crystal, space group, system, theory, remark, valence band maximum below the vacuum level [eV]
Ho2O2S, P-3m1, (01-11) surface, r²SCAN, 4f levels left out, 5.43
YAs3S6 (11-20) surface, "R-3, rhombohedral", -, r²SCAN+rVV10, -, 6.22
Ag3AsS4 (0 1 0) surface, "Pmn21, orthorhombic", -, r²SCAN+rVV10, -, 5.68
Cd2GeS4 (1 0 1) surface, "I-42m, tetragonal", -, r²SCAN, -, 6.60
Gd6IrO12 (0001) surface, "R-3, rhombohedral", -, r²SCAN, -, 5.56
SiS, Cmc21, (010) surface, r²SCAN+D4, -, 5.17
Mg2CdZnO4, Pmn21, (010) surface, r²SCAN, -, 6.08
SrAl2O4 (1 0 0) surface, "P21/c, monoclinic", -, r²SCAN, -, 4.65
CaAl12O19 (10-10) surface, "P63/mmc, hexagonal", -, r²SCAN+rVV10, -, 5.79
InAsSe3, Cmc21, (010) surface, r²SCAN+rVV10, -, 5.69
tetragonal NaTaO3 (1 0 2) surface, "P4/mbm, tetragonal", -, r²SCAN, -, 6.69
Sr2Hf7O16 (11-23) surface, "R-3, rhombohedral", -, r²SCAN, -, 6.57
Sr2BiTaO6 (1 1 1) surface, "C2/m, monoclinic", -, r²SCAN, -, 5.77
Fe2O(SO4)2, C2/m, (10-1) surface, r²SCAN+U, -, 7.68
CuHgInTe3 (0 1 0) surface, "Cc, monoclinic", -, r²SCAN+rVV10, -, 4.75
Ag2HgSiO4, Fmm2, (010) surface, r²SCAN, -, 6.16